DFT results

PBEsol gives the (11-20) rhombohedral BiLi2CsBr6 surface (R-3, rhombohedral) (10.4 Å film) an E_vac − E_CBM of 3.90 eV. r²SCAN gives hexagonal MoNbTa2Se8 (P-6m2, hexagonal) a density of states N(E) averaged over approximately EF ± 0.4 eV of 0.514 states/eV per atom. PET-OMat-S (machine-learned potential) gives the point defect V_In^{0} (site 2 of 2) in rhombohedral PbIn2CaBr6 (R3, rhombohedral) (30-atom cell, from the pure elements) a formation energy E_f of 1.02 eV. r2SCAN+rVV10 gives the (100) tetragonal AlZn2Y2 surface (P4/mbm, tetragonal) (6.9 Å film) a density of states N(E) averaged over approximately EF ± 0.2 eV of 0.876 states/eV per atom.